Simulation summary

amorphous indium zinc oxide with an atomic In:Zn ratio of 2:1, In atom (neighbours O at 2.08, 2.12, 2.12, 2.14, 2.21 and 2.54 Å; nearest metal Zn at 3.20 Å; 4.69 Å from the defect) at an O vacancy holding one H (charge 0; as H on metal; the missing O was bonded to 2 In and 1 Zn; nearest metals In at 2.1 Å, In at 2.2 Å, Zn at 2.8 Å, In at 3.5 Å and Zn at 3.7 Å) by HSE06 on r2SCAN geometries (remark: a learned potential made the glass; it may ionize in a larger cell; this form is never the stable one in HSE06) → s-channel spin population in the atom's projector augmented-wave sphere 0.002 electrons, p-projected spin density integrated over the atomic PAW sphere 0.001 electrons, on-site d spin population (PAW sphere) 0.000 electrons
Ru self-diffusion along the coincidence interface of Ru(0001) with Ti-terminated TiN(111), 16:13 surface unit cells, twist angle 13.9°, in-plane strain in TiN of 0.3% and 0.3% by DFT-PBEsol (remark: the same calculation in r2SCAN missed its lab check; an idealized interface) → Ru monovacancy formation energy 1.83 eV, Ru self-interstitial formation energy 4.46 eV
gas-phase ion-pair formation e⁻ + PtCp2 → PtCp⁺ + Cp⁻ + e⁻ by r2SCAN-D4//ωB97X-D3(BJ) (remark: not checked against measurements; a ground state's spin is unsure) → thermochemical threshold Eth(0 K) 8.84 eV
Al at the Si site near the SiO2-on-Al0.25Ga0.75N polar-face interfaces, depth 1.3 Å in a-SiO2 from interface 2 with the N face (000-1) of Al0.25Ga0.75N, site with 1 N and 3 O neighbours by HISS (remark: one site in one model; involves a charge at which the stack's own anions bond to each other; the same calculation in HSE06 missed its lab check) → E(+1/0) − EV, with EV of Al0.25Ga0.75N 1.22 eV
TaAl3 (I4/mmm, no. 139), D022 lattice held at a constant hydrostatic tension of 2 GPa and strained in tension along [001], other stresses relaxed, stress and strain counted from the hydrostatically loaded state by RPBE (remark: past the first instability in r2SCAN) → σ_true at 30% tensile strain 24.9 GPa
ZrSi2 (Cmcm, no. 63), C bound to the Si vacancy, most stable inequivalent Si site, 2 Si neighbours around C, including the vacancy formation energy, C supplied by CH4 with H2 as by-product, Si removed to elemental Si by RPBE on rescaled r2SCAN geometries (remark: not checked against measurements) → heat of solution without zero-point correction 3.47 eV, solution energy E_sol with r²SCAN ZPE 2.89 eV
polar orthorhombic (Pca21) Hf0.5Zr0.5O2 with Sn on 6.25% of the cation sites, (111) film at -2% biaxial strain, one quasi-random Hf15Zr15Sn2O64 cell, single domain, axis 1 the long one and 3 along the polarization as counted from fluorite by r2SCAN+rVV10 (remark: not checked against measurements) → e33 -2.03 C/m2, e31 -1.44 C/m2, e32 -1.76 C/m2, e15 -0.18 C/m2, e24 0.66 C/m2
bare, unpassivated (111) Cu2O, surface O atom (bonded to 2 Cu, and to C of the adsorbate; 0.1 Å above the adsorbate-free surface's top heavy atom) beside intact adsorbed Mo(CO)6, surface coverage 0.81 nm⁻² by HSE06 ΔSCF on r2SCAN+rVV10 geometries (remark: its lab check passed, but had no case like this; another termination may be more stable; the surface is metastable, as it has a lower form; partly dissociated, with a bond stretched by over 18%; includes a rearrangement of the slab; a bond of the surface opens; less sure, as electrons probably drifted into a level that the hole pulls down) → O 1s binding energy (referenced to the vacuum level of the adsorbate-free surface, calibrated to one measured line) 537.01 eV, O 1s binding energy shift relative to the substrate peak 1.34 eV
hydroxylated (101) face of α-cristobalite SiO2 with 4.9 OH nm⁻² present as single silanols, gain peak (mostly the O-H stretch of hydrogen-bonded OH bonded to Si) in the infrared difference spectrum (after less before, reacting groups only, field normal to the surface, 20 cm-1 line width) of the step O-Ru(C5H5)* + H2O → O-Ru(OH)* + CpH (earlier: RuCp2 binds at O-H and loses Cp as CpH), in-plane cell area of 1.6 nm² by r2SCAN+rVV10 (remark: such values missed their lab check in r2SCAN+rVV10; the product may have lower forms) → harmonic wavenumber 3307 cm-1
loss of one Cl atom from adsorbed SiCl3CH3 to the Si/Ti-terminated Ti5Si3(0001) surface, leaving SiCl2CH3* and Cl* by optB88-vdW//rev-vdW-DF2 (remark: the same calculation in rev-vdW-DF2 missed its lab check; the program warned about an electronic state; no saddle was found on the path) → top of the proposed energy profile, referenced to the adsorbed reactant 0.00 eV, energy of the highest point on the proposed path relative to the gas-phase reactant -1.09 eV
α-Al2O3 (R-3c, no. 167), Mg_Al-Mg_Al associate, most favourable atomic arrangement for each defect charge by HSEsol (remark: the spin is unsure; not checked against measurements) → V_rel (q = +1, EF = VBM) 11.1 Å^3, ΔV_rel (q = +1, EF = EC) 19.1 Å^3
BN (F-43m, no. 216), B recoil, PKA coordinated by 4 N, 184-atom supercell, 0 K, recoil direction [-1 0.15 0.55], 46° from the direction to a bonded neighbor, impact parameter 0.7 Å with the N atom 2.9 Å ahead, single trajectory, PKA energy 97.2 eV by r2SCAN molecular dynamics → potential energy increase ΔU with respect to the ideal lattice after 23.05 fs 61.53 eV, potential energy increase ΔU with respect to the ideal lattice after 34.42 fs 80.28 eV, potential energy increase ΔU with respect to the ideal lattice after 51.45 fs 60.23 eV, potential energy increase ΔU with respect to the ideal lattice after 76.62 fs 57.96 eV, potential energy increase ΔU with respect to the ideal lattice after 114.61 fs 48.54 eV, potential energy increase ΔU with respect to the ideal lattice after 172.57 fs 40.98 eV